Experimentally, MnFe2O4 (jacobsite, Fd-3m) has a density of 5.1 g/cm³. Within r2SCAN+U, MnFe2O4 (I-4) is found to have a crystallographic density D_x of 3.93 g/cc.